Formula	Space group	Theory	Energy above hull [meV/atom]	Cohesive energy [eV/atom]	Density [g/cm³]
TiCaN2	P4/nmm, tetragonal	r2SCAN	0.0	5.73	3.58